Simulation summary

Formula & Theory & Smallest bond length between C of the adsorbate and Mo of the surface [angstrom] & Intra-adsorbate C–H bond length [angstrom] \\
\hline
CH2 adsorbed on Mo(111) & rev-vdW-DF2 & 2.16 & 1.11 \\